DFT results

Crystal	Space group	Functional	Remark	Alloy formation enthalpy from the Cmcm parent compounds RbLiI<sub>2</sub> and KLiI<sub>2</sub> [meV/atom]
KRbLi<sub>2</sub>I<sub>4</sub>	Amm2	r2SCAN	doubtful: the cell and its end members may not have kept one structure	1.165